First-principles data

a free-standing (210) film of 6 cation layers cut from brookite (Pbca) TiO2, indexed on a 9.2 × 5.4 × 5.1 Å cell, bare
functional: PBEsol on r2SCAN+rVV10 geometries
remark: not checked against measurements; these methods wrongly put other TiO2 phases below rutile
energy difference ΔE relative to the bulk tetragonal rutile (P42/mnm) phase: 111.4 meV per cation
energy of the bulk counterpart above bulk rutile (P42/mnm): -41.9 meV per cation